Computed values

crystal  symmetry  system  functional  result
Ba1 Nb1 O6 Sr1 Ti1  F-43m, cubic  -  HSE  density of states within about 0.2 eV of the Fermi level 0.185 states/eV per atom
Al1 Rh1  P4/mmm, tetragonal  -  r²SCAN  density of states within about 0.2 eV of the Fermi level 0.255 states/eV per atom; mean Fermi velocity 5.643 10⁵ m/s; Drude plasma energy (mean over directions) 4.992 eV; Drude plasma energy (in the basal plane) 4.980 eV; Drude plasma energy (along c) 5.016 eV; resistivity times mean free path, ρλ (mean over directions) 17.25 10⁻¹⁶ Ω m²
C2 Ga1 S1 Ti4  P-6m2, hexagonal  -  AM05  density of states within about 0.2 eV of the Fermi level 0.286 states/eV per atom
B6 Ta1 W2  R-3m, rhombohedral  -1% [11-20] uniaxial strain  r²SCAN+SOC  density of states within about 0.2 eV of the Fermi level 0.288 states/eV per atom; energy relative to the unstrained cell 1.380 meV/atom; uniaxial stress, positive in tension -5.038 GPa
Mg1 Sc1 Zr2  Pmm2, orthorhombic  -  optB88-vdW  density of states within about 0.2 eV of the Fermi level 1.034 states/eV per atom; mean Fermi velocity 2.250 10⁵ m/s
NbGe2  Fddd  -  GGA-PBEsol  density of states within about 0.2 eV of the Fermi level 0.438 states/eV per atom; shear modulus (Hill average) 94.71 GPa; Young's modulus (Hill average) 235.7 GPa; Drude plasma energy (mean over directions) 3.988 eV; resistivity times mean free path, ρλ (mean over directions) 15.87 10⁻¹⁶ Ω m²; Poisson's ratio (Hill average) 0.244
ZrV3C4  Pm-3m  on the lattice of TaV3C4  r²SCAN  density of states within about 0.2 eV of the Fermi level 0.511 states/eV per atom
TiNbRu3Ga  Amm2  -3% uniaxial strain along [001]  r²SCAN  density of states within about 0.2 eV of the Fermi level 0.180 states/eV per atom; energy relative to the unstrained cell 11.94 meV/atom; uniaxial stress, positive in tension -8.645 GPa
beta-Sn  I41/amd  -1.2% uniaxial strain along [100]  HSE12s  density of states within about 0.2 eV of the Fermi level 0.403 states/eV per atom; mean Fermi velocity 14.53 10⁵ m/s; uniaxial stress, positive in tension -0.645 GPa
Ag1 Au1 O2  Cmcm, orthorhombic  at the lattice parameters of NaAuO2  GGA-PBEsol  density of states within about 0.2 eV of the Fermi level 0.100 states/eV per atom
HfTiZnCu  P4mm  on the lattice of HfTiAuCu  MS2  density of states within about 0.2 eV of the Fermi level 0.381 states/eV per atom; mean Fermi velocity 4.569 10⁵ m/s
Al1 Au2  Cmmm, orthorhombic  -  r²SCAN  density of states within about 0.2 eV of the Fermi level 0.203 states/eV per atom
Al1 Cu2  P4/nmm, tetragonal  -  AM05  density of states within about 0.2 eV of the Fermi level 0.364 states/eV per atom
Ga1 La3 O1  Pm-3m, cubic  -  sX-LDA  density of states within about 0.2 eV of the Fermi level 0.375 states/eV per atom
YCu2Sn  I4/mmm  on the lattice of YRh2Sn  HSE  density of states within about 0.2 eV of the Fermi level 0.259 states/eV per atom; mean Fermi velocity 8.630 10⁵ m/s
Ga4NAs3  Amm2  on the lattice of Al4NAs3  HSE  density of states within about 0.2 eV of the Fermi level 0.059 states/eV per atom